Calculated properties

According to r²SCAN, one added water molecule (whole or as two hydroxyls) in amorphous InGaZnO4 of low density (4.75 g/cm³) (charge 0, as two hydroxyls, with O bonded to Zn at 2.08 Å, Zn at 2.13 Å, Zn at 2.16 Å, and O bonded to Zn at 1.99 Å, In at 2.12 Å) (remark: a learned potential made the glass) has a highest harmonic wavenumber of the defect's atoms, with the host held of 3714 cm-1 and a mean Bader charge of that O of -1.26 e.